First-principles data

TiSiC2 (Pmc21), (010) surface, 11.9 Å film | DFT (PBEsol) | vacuum work function: 3.89 eV
NiNb8 (I4/mmm, No. 139), (100)-oriented surface, 4.8 Å film | r2SCAN meta-GGA | vacuum work function: 3.73 eV
Co2Pd3Ni4 (C2/m), (001) surface, 5.5 Å film | DFT (PBEsol) | vacuum work function: 4.95 eV
Sc2AsS (R-3m), (11-20) surface, 7.5 Å film | HSE06 hybrid DFT | vacuum work function: 3.44 eV
RuV7 (I4/mmm, No. 139), (100)-oriented surface, 4.2 Å film | r2SCAN+SOC | vacuum work function: 4.68 eV
MoV (Fd-3m, No. 227), (110)-oriented surface, 10.8 Å film | r2SCAN meta-GGA | vacuum work function: 4.66 eV
BiLu2O2, (101) film, about 7 Å thick (on the ordered crystal's own axes), with Y for the outermost Lu | HSE06 hybrid DFT (remark: doubtful) | vacuum work function: 2.55 eV
Co (P6/mmm), (0001) surface, 10.4 Å film | r2SCAN meta-GGA | vacuum work function: 4.22 eV [measured: Co (P63/mmc): work function 5.2 eV (single crystal, (0001) face, angle-resolved photoemission)]
Sn2CuAuPd, (11-20) film, about 9 Å thick (on the ordered crystal's own axes), with Bi for the outermost Sn | r2SCAN meta-GGA | vacuum work function: 4.37 eV
RhIr8, (100) film, about 8 Å thick ({110} on the underlying cubic axes) | MS1 | vacuum work function: 4.95 eV
Cu2YLaSi2 (P-3m1, No. 164), (11-20)-oriented surface, 6.2 Å film | AM05 (remark: doubtful: the cells may differ in a second way, such as a distortion that only some of them made, so their differences needn't come from the stated change) | vacuum work function: 3.40 eV
InAu, (001) film, about 13 Å thick, with Ag for the outermost In | DFT (PBEsol) | vacuum work function: 4.56 eV
Au3Ca2Sr (P4/mmm, No. 123), (110)-oriented surface, 5.1 Å film | r2SCAN meta-GGA | vacuum work function: 2.51 eV
TaHf2Ge2 (P4/mbm, No. 127), (100)-oriented surface, 10.3 Å film | GAM | vacuum work function: 3.87 eV
ordered InP0.4Sb0.6, (010) film, about 9 Å thick (on the ordered crystal's own axes) | r2SCAN meta-GGA | vacuum work function: 4.64 eV
SnZrSe4 (Pmn21, No. 31), sheet, 1 layer | rVV10 | vacuum work function: 6.02 eV